Calculated properties

| Formula | Symmetry | Functional | Result |
|---|---|---|---|
| orthorhombic CdCu$_{2}$GeSe$_{2}$Te$_{2}$ | Fmm2 | r²SCAN+rVV10 | EFG tensor eigenvalue V$_{zz}$ for Ge 1.84 ×10²¹ V/m²; η$_{Q}$(Ge) 0.99; Ge quadrupolar coupling magnitude 8.71 MHz; max. NQR freq. (Ge) 1.33 MHz; EFG tensor eigenvalue V$_{zz}$ for Te 43.8 ×10²¹ V/m²; η$_{Q}$(Te) 0.46 |
| ScZr2AlC | P4/mmm | DFT-r2SCAN | EFG tensor eigenvalue V$_{zz}$ for C 0.55 ×10²¹ V/m²; η$_{Q}$(C) 0.00 |
| Sr2CaLaPt | P4/mmm | DFT-r2SCAN | EFG tensor eigenvalue V$_{zz}$ for Sr -9.08 ×10²¹ V/m²; η$_{Q}$(Sr) 0.07; Sr quadrupolar coupling magnitude 66.9 MHz; max. NQR freq. (Sr) 11.2 MHz; EFG tensor eigenvalue V$_{zz}$ for Ca 0.92 ×10²¹ V/m²; η$_{Q}$(Ca) 0.00 |
| triclinic CuC$_{10}$N$_{2}$H$_{6}$Br$_{6}$ | P$\bar{1}$ | r²SCAN+rVV10 | EFG tensor eigenvalue V$_{zz}$ for Cu -3.98 ×10²¹ V/m²; η$_{Q}$(Cu) 0.38; Cu quadrupolar coupling magnitude 21.2 MHz; max. NQR freq. (Cu) 10.8 MHz; EFG tensor eigenvalue V$_{zz}$ for N -5.12 ×10²¹ V/m²; η$_{Q}$(N) 0.23 |
| rhombohedral C$_{2}$Ca$_{3}$Ni$_{7}$ | R$\bar{3}$m | DFT-r2SCAN | EFG tensor eigenvalue V$_{zz}$ for C 0.37 ×10²¹ V/m²; η$_{Q}$(C) 0.00 |
| orthorhombic Ba$_{2}$Cl$_{3}$H | Ibam | r²SCAN+rVV10 | EFG tensor eigenvalue V$_{zz}$ for Ba -5.60 ×10²¹ V/m²; η$_{Q}$(Ba) 0.09; Ba quadrupolar coupling magnitude 31.9 MHz; max. NQR freq. (Ba) 16.0 MHz; EFG tensor eigenvalue V$_{zz}$ for H 0.039 ×10²¹ V/m²; η$_{Q}$(H) 0.94 |
| AgCd3Cl8 | C2/m | r²SCAN+rVV10 | EFG tensor eigenvalue V$_{zz}$ for Ag 13.0 ×10²¹ V/m²; η$_{Q}$(Ag) 0.08 |
| Zr6CrTe2 | P-62m | DFT-r2SCAN | EFG tensor eigenvalue V$_{zz}$ for Cr 2.95 ×10²¹ V/m²; η$_{Q}$(Cr) 0.03; Cr quadrupolar coupling magnitude 10.7 MHz; max. NQR freq. (Cr) 5.35 MHz; EFG tensor eigenvalue V$_{zz}$ for Te -4.86 ×10²¹ V/m²; η$_{Q}$(Te) 0.04 |